| compound | theory | energy relative to the starting structure [eV] |
|---|---|---|
| SiO2: α-quartz with 1 B and 2 N added, and 1 O and 1 Si removed, structure 755a5a | PBEsol | -0.28 |
| Si: silicon with 1 Ga added and 3 Si removed, structure 058b03 | PBEsol | -0.05 |
| HfO2: monoclinic HfO2 with 1 Si and 2 H added, and 1 Hf and 1 O removed, in charge state −2, structure f1773b | PBEsol | -0.67 |
| MoS2: monolayer MoS2 with 3 O and 1 Si added, structure 87abb1 | r2SCAN meta-GGA | -0.54 |
| SiC: 4H-SiC with 2 C added, structure afda67 | PBEsol | 2.96 |
| ZrO2: monoclinic ZrO2 with 1 C added and 3 O removed, in charge state −1, structure 8b4f9e | PBEsol | -0.39 |
| Al2O3: α-Al2O3 with 2 N added and 1 O removed, in charge state −2, structure 2a497b | r2SCAN meta-GGA | -2.14 |
| GaN: GaN with 2 C and 1 Si added, and 1 Ga and 1 N removed, in charge state +2, structure 1a5408 | r2SCAN meta-GGA | -1.06 |
| InP: the InP(110) surface with 2 O and 2 H added, and 3 In removed, structure 8b1f9a | PBEsol | 0.34 |
| AlN: AlN with 2 C and 1 H added, structure 6a9b14 | PBEsol | 2.76 |
| BN: monolayer hexagonal BN with 3 C added and 2 N removed, structure 4e1457 | PBEsol | -3.83 |
| MgO: MgO with 1 C, 2 O, 1 Ti and 1 H added, and 1 Mg removed, in charge state +1, structure aa7563 | PBEsol | 0.77 |
| InSe: monolayer InSe with 2 O and 1 H added, and 1 In and 1 Se removed, structure df2f15 | r2SCAN meta-GGA | -0.44 |
| C: diamond with 1 C and 3 H added, in charge state +1, structure 697ca6 | PBEsol | -2.68 |
| Ge: the Ge(001) surface with 3 P and 3 H added, structure bea7df | r2SCAN meta-GGA | -0.26 |
| +2 charge state of defect configuration 270135 in CdTe (2 Cl added, 3 Te removed) | PBEsol | -0.44 |